Simulation summary

PBEsol gives Fe5Ti2W8 in #136 a density of 14.75 g/cm³, an energy above competing phases of 88 meV/atom and a states at Fermi level of 0.96 per eV per atom.

r2SCAN+rVV10 predicts that Y3RuSb6 in P21/c has a density of 6.44 g/cm³, an energy above competing phases of 92 meV/atom, a cohesive energy of 4.49 eV/atom and a states at Fermi level of 0.26 per eV per atom.

optB86b-vdW gives As2SSeTe in #9 a density of 4.48 g/cm³.

r2SCAN predicts that AlFe24Si17Ti6 in #71 has a density of 6.87 g/cm³, an energy above competing phases of -1 meV/atom, a cohesive energy of 5.06 eV/atom and a states at Fermi level of 0.09 per eV per atom.

r2SCAN gives CoPd6PtSi4 in P-62m a density of 9.93 g/cm³, an energy above competing phases of 57 meV/atom, a cohesive energy of 5.07 eV/atom and a states at Fermi level of 0.15 per eV per atom.

r2SCAN+rVV10 predicts that AsCu3P in #129 has a density of 6.75 g/cm³, an energy above competing phases of 108 meV/atom, a cohesive energy of 3.76 eV/atom and a states at Fermi level of 0.41 per eV per atom.

r2SCAN+rVV10 predicts that As4Sb2Zn3 in #4 has a density of 5.51 g/cm³, an energy above competing phases of 2 meV/atom and a cohesive energy of 2.70 eV/atom.

r2SCAN+rVV10 gives Ni2SiTe4 in Pm a density of 6.78 g/cm³, an energy above competing phases of 36 meV/atom, a cohesive energy of 3.73 eV/atom and a states at Fermi level of 0.46 per eV per atom.

r2SCAN predicts that CCrTa in #129 has a density of 11.23 g/cm³, an energy above competing phases of 27 meV/atom, a cohesive energy of 6.78 eV/atom and a states at Fermi level of 0.22 per eV per atom.

r2SCAN+U gives NaO8V4 in #82 a density of 4.10 g/cm³ and an energy above competing phases of 44 meV/atom.

r2SCAN+rVV10 gives AlHTe in Pnma a density of 4.06 g/cm³, an energy above competing phases of 27 meV/atom and a cohesive energy of 3.16 eV/atom.

r2SCAN+U gives Co2FeO6Os in #146 a density of 7.29 g/cm³ and an energy above competing phases of 21 meV/atom.